Computed values

Formula  Symmetry  Case  Functional  Remark  Density of states within about 0.2 eV of the Fermi energy [states/eV per atom]
HfNbN₂  C2/m, #12  +1.2% uniaxial strain along [100]  DFT (PBEsol)  -  0.343
Ga₂AlInAsBi₃  Cm, #8  on the lattice of Ga2AlInAsSb3  DFT-LDA  doubtful  0.052